rev-vdW-DF2//r²SCAN+rVV10 predicts that NH<sub>2</sub>/NH<sub>3</sub>-terminated AlN(0001) (3:1, one ligand on every top Al) after NH<sub>2</sub>-to-F exchange at 1.0 sites/nm² (1.00 nm^2 surface supercell) (remark: the polar slab has an unscreened field) has a change in vacuum level on surface modification, aligned to the potential in the slab interior of 0.36 eV.
HSE predicts that N substitutional at the S site of freestanding single-layer 1T-SnS<sub>2</sub> (remark: such sites, shapes and spins missed their lab check) has a total magnetic moment (spin only) in charge state 0 of 1 μ_B, a minimum N–Sn distance for defect charge 0 of 2.19 Å, a q<sub>Bader</sub>(N), charge state 0 of -1.09 e, a total magnetic moment (spin only) in charge state -1 of 0.0 μ_B, a minimum N–Sn distance for defect charge -1 of 2.10 Å and a q<sub>Bader</sub>(N), charge state -1 of -1.47 e.
scalar-relativistic MP2 gives an isolated Be⁰–Zn⁰ atom pair (ΔE = E<sub>pair</sub> − ΣE_atom, lowest electronic state identified) (remark: not checked against measurements) an interaction energy at a separation of 1.4 Å of 6.374 eV, an interaction energy at a separation of 1.5 Å of 4.635 eV, an interaction energy at a separation of 1.6 Å of 3.434 eV, an interaction energy at a separation of 1.8 Å of 1.986 eV, an interaction energy at a separation of 2 Å of 1.103 eV and an interaction energy at a separation of 2.4 Å of 0.139 eV.
RPBE//rev-vdW-DF2 gives the reaction CH3NC(CH3)NCH* → CH3NC(CH3)NC* + H* on Al/Ni-terminated NiAl(110) (remark: not checked against measurements) a reaction energy with each species adsorbed separately of 0.03 eV.
transition-state theory on r²SCAN+rVV10 predicts that the reaction Si-N + HBr → Si-Br + H-N of one molecule with one Si-N bond in amorphous SiCN:H dielectric whose H atomic fraction is 39% (represented by Si<sub>36</sub>N<sub>22</sub>C<sub>28</sub>H<sub>54</sub>) (single representative site, d(Si–N) = 1.77 Å, attacked Si coordination: 3 N + 1 C, leaving N coordination: 3 Si, ∠Si–N–Si = 118° and 122° to the breaking bond) (remark: not checked against measurements; the glass is a bond-switching model; may be several orders of magnitude too high; the highest of 2 saddles; the molecule is no longer intact at the start; rough, as the saddle's unstable mode wasn't resolved; no tunnelling or back reaction) has an intrinsic rate constant at 25 °C with the molecule in place at the bond (log10 of the value in s⁻¹) of -1.7.
r²SCAN+rVV10 predicts that the reaction [CHO2]* + HfCl4 → Cl* + [CHO2]HfCl3* at a full inhibitor layer of HCOOH (bound by HCOOH → CHO2* + ½ H2; 7.4 per nm²) on pristine W(110) (simulation cell cross-section 1.48 nm²) (remark: not checked against measurements; from a constrained structure, not a true saddle) has a saddle-point energy relative to the isolated reactants of 0.49 eV and an E<sub>TS</sub> − E<sub>IS</sub>, with the adsorbed state as initial state (IS) of 2.13 eV.
GGA-PBEsol predicts that NiAs-type AuSn (remark: not checked against measurements) has a total Fermi surface area, summed over both spins of 27.9 Å⁻², a ⟨v<sub>F</sub>⟩ of 12.1 ×10⁵ m/s and a Fermi-level DOS per atom of 0.335 states/(eV atom).
r²SCAN+rVV10 gives HfCl4 adsorbed on H/Co(0001) (θ = 1 ML, fcc hollows) (simulation cell cross-section 0.84 nm²) a d<sub>min</sub>(Hf_molecule–H_surface) of 3.57 Å and a net molecular charge in the adsorbed state (Bader partitioning) of -0.02 e.
transition-state theory on r²SCAN+rVV10 predicts that the reaction MoO2Cl2 → MoO2Cl* + Cl* on bare cubic TaN(100), distorted (1.54 nm² supercell, gas pressure 10 Pa) (remark: this method missed its lab check on sticking probabilities; a higher saddle may lie on the way; a structure isn't fully relaxed; the ideal slab's distortion is peculiar to this cell; the product is barely a minimum; the saddle may be that of another motion) has a log10 of the rate constant of the reverse reaction in s⁻¹ at 250 °C of 12.1.
r²SCAN+rVV10 predicts that a 5-atom Ta cluster on Si(111), with one CH3 on each top Si atom (lowest form found, unreacted with the surface) (remark: this method missed its lab check; rests on an intact structure that is metastable against reacting with the surface) has an energy per atom above the bulk-metal reference of 3.64 eV, a mean adsorption energy per atom relative to free atoms (positive = exothermic) of 4.67 eV and a ΔE of fission into supported clusters of size 3 and 2 of 7.32 eV.
harmonic transition-state theory on optB88-vdW//rev-vdW-DF2 predicts that the reaction SiBr* → Br* + Si* on Si-terminated hexagonal MoSi2(10-11) (remark: the same calculation in rev-vdW-DF2 missed its lab check on barriers; the surface itself rearranges) has a log10(k<sub>rev</sub>/s⁻¹) at 300 °C, per site at unit coverages of 5.7.
r²SCAN predicts that the B-vacancy pair (B<sub>Si</sub>–V<sub>Si</sub>) in 4H-silicon carbide (h-site Si next to h-site Si, N↑ − N↓ equivalent to 3 μB with defect charge -2 and 2 μB with defect charge -3, not the ground-state form but a metastable one at charge -3) (remark: the spin is unsure; the pair isn't bound at some charges; such values missed their lab check) has a ΔE<sub>rel</sub> at q = -2, initial geometry q = -3 of 0.31 eV, a dimensionless Huang–Rhys coupling constant S for the defect relaxing in charge state -2 from its charge -3 geometry of 4.4, a ħω_eff, charge state q = -2, along the -2/-3 configuration coordinate of 60 meV, a ΔE<sub>rel</sub> at q = -3, initial geometry q = -2 of 0.31 eV, a dimensionless Huang–Rhys coupling constant S for the defect relaxing in charge state -3 from its charge -2 geometry of 4.2 and a ħω_eff, charge state q = -3, along the -2/-3 configuration coordinate of 63 meV.